| Crystal | Functional | Free energy of solute segregation to grain boundaries [eV] | Lowest site segregation energy ΔE_seg [eV] | Volume change per solute atom [Å^3] |
|---|---|---|---|---|
| germanium in copper at 700 K | r²SCAN | -0.383 | -0.565 | 3.68 |
| Sb in Ag at 450 K | r²SCAN | -0.241 | -0.431 | 8.05 |
| Zr in Cu at 850 K | r²SCAN | -0.992 | -1.22 | 11.8 |
| palladium in silver at 550 K | r²SCAN | -0.017 | -0.025 | -3.04 |
| selenium in copper at 450 K | r²SCAN | -0.864 | -1.11 | 7.65 |
| zirconium in nickel at 800 K | r²SCAN | -1.08 | -1.24 | 9.91 |
| iodine in copper at 600 K | r²SCAN | -1.27 | -1.49 | 16.4 |
| gallium in copper at 700 K | r²SCAN | -0.227 | -0.296 | 2.93 |
| nitrogen in silver at 550 K | r²SCAN | -0.269 | -0.578 | 11.4 |